Calculated properties

r2SCAN predicts that the (110) surface of Sc2Sb [P4/nmm] (ending in ScSb over Sc and, on the other side, ending in Sc over ScSb) has a mean surface energy of 1.10 J/m² and a mean tensile surface stress averaged over directions of 0.9 N/m.